Calculated properties

Q: What does r2SCAN+rVV10 give for La$_{2}$Ge$_{2}$Br (space group I4$_{1}$/amd)?
A: The net magnetic moment μ is 0.00 μB per atom.

Task: estimate the r2SCAN+rVV10 result for sodium metavanadate (space group R3c).
Answer: net magnetic moment μ 0.00 μB per atom

Task: estimate the DFT-r2SCAN result for PrCo3O6 (space group #8) (remark: 4f moments left out).
Answer: net magnetic moment μ 0.00 μB per atom

Task: estimate the r2SCAN+rVV10 result for Cs2TiNiH6 (space group P4/mmm) (remark: the magnetic order is undecided).
Answer: net magnetic moment μ 0.11 μB per atom

Q: What does DFT-r2SCAN give for Sn$_{2}$GeS$_{4}$ (space group Cc)?
A: The net magnetic moment μ is 0.00 μB per atom.

Task: estimate the DFT-r2SCAN result for BaNb5O8 (space group P4/m).
Answer: net magnetic moment μ 0.00 μB per atom

Q: What does DFT-r2SCAN give for lead selenate (space group I4$_{1}$/a)?
A: The net magnetic moment μ is 0.00 μB per atom.

Q: What does r2SCAN+rVV10 give for PbLa2S4 (space group Cc)?
A: The net magnetic moment μ is 0.00 μB per atom.

Task: estimate the DFT-HSE06 result for Ca$_{5}$O(O$_{2}$)$_{4}$ (space group R-3m).
Answer: net magnetic moment μ 0.00 μB per atom

Q: What does DFT-HSE06 give for lead(II) oxide (space group I4/mmm)?
A: The net magnetic moment μ is 0.00 μB per atom.

Task: estimate the DFT-r2SCAN result for NaW$_{2}$O$_{6}$F (space group Imma).
Answer: net magnetic moment μ 0.00 μB per atom

Q: What does r2SCAN+rVV10 give for Y$_{3}$HgInCl$_{12}$ (space group Cm)?
A: The net magnetic moment μ is 0.00 μB per atom.

Task: estimate the DFT-r2SCAN result for LiGa$_{2}$ (space group P6$_{3}$/mmc).
Answer: net magnetic moment μ 0.00 μB per atom

Task: estimate the r2SCANh result for Tl$_{2}$CdAs$_{2}$Te$_{5}$ (space group R3m).
Answer: net magnetic moment μ 0.00 μB per atom

Q: What does r2SCAN+rVV10 give for Sb$_{5}$O$_{7}$I (space group P-62c)?
A: The net magnetic moment μ is 0.00 μB per atom.

Task: estimate the DFT-PBEsol result for Li$_{5}$Hg$_{3}$ (space group P6$_{3}$/mcm).
Answer: net magnetic moment μ 0.00 μB per atom